{"formula": "a free-standing (010) film of 5 cation layers cut from polar orthorhombic (Pca21) ZrO2", "case": "polar axis c, bare", "xc": "r²SCAN+rVV10", "remark": "not checked against measurements; it may have no barrier to the lower form; only metastable; the k-mesh can miss a band edge", "electron affinity E_ea of the termination with the higher vacuum energy, using the bulk conduction band edge [eV]": 3.30, "electron affinity from the bulk CBM at the surface with the lower vacuum level [eV]": 3.24}
{"formula": "a free-standing (010) film of 8 cation layers cut from polar orthorhombic (Pca21) Hf0.5Zr0.5O2", "case": "polar axis c, Hf and Zr in alternate planes, in-plane lattice relaxed, with areas as cut, bare", "xc": "r²SCAN+rVV10", "remark": "not checked against measurements; the k-mesh can miss a band edge", "depth of the bulk conduction band minimum below the mean vacuum level of the two faces [eV]": 3.17}
{"formula": "vacuum-separated HfO2 (100) slab containing 6 cation planes and constructed from the antipolar orthorhombic structure (space group Pbca)", "case": "indexing cell: 10.0 × 5.2 × 5.0 Å, surface substitution: O → 2 F, count on each face: 2 per 26 Å² cell", "xc": "r²SCAN+rVV10", "remark": "not checked against measurements; the k-mesh can miss a band edge", "depth of the bulk conduction band minimum below the mean vacuum level of the two faces [eV]": 2.97}